DFT results

## ordered Sn₀.₁₂₅Si₀.₈₇₅C (space group Fmm2), P-on-C substitution (PC) (site 2 of 4), 12.5% P
r²SCAN results
a-axis length: 6.431 Å
unit cell dimension b: 12.87 Å
c-axis lattice parameter: 9.069 Å
average of the 4 shortest interatomic distances from the doping site: 2.212 Å
per-atom volume change ΔV/V_0: 7.237 %

## strontium orthogermanate (Sr₂GeO₄) (space group Fddd), (010) slab, 13.0 Å film
r²SCAN results
calculated minimum direct band gap: 3.210 eV

## Ba₂CuO₂F₂ (space group I4/mmm), neutral O interstitial (Oᵢ), 35-atom cell, from the pure elements
SevenNet-0 (machine-learned potential) results
formation energy: 0.44 eV

## Mg₂RhAu (space group P4/mmm), (110) slab, 9.1 Å film
MS-B86bl results
work function: 4.24 eV

## lithium hexafluorostannate (Li₂SnF₆) (space group P4₂/mnm), (001) slab, 9.2 Å film
LDA results
ionisation energy: 8.80 eV

## Sc₄Hf₃ZrIr₄Co₄ (space group P-43m)
r²SCAN results
remark: doubtful: it includes the strain energy of another functional's geometry
enthalpy of mixing ΔH_mix from the F-43m end members ScHfIrCo and ScZrIrCo: 97.68 meV atom⁻¹

## MgZn2-type UNi₂
LDA results
average DOS within approximately ±0.4 eV of the Fermi level: 1.861 states/eV per atom
spin polarisation in the vicinity of the Fermi level: 20.13 %
maximum spin magnetic moment on a single atom: 0.943 μ_B

## Ba₂Ag₂Cu₂SeS₃ (space group Cm)
r²SCAN results
calculated band-gap energy: 1.39 eV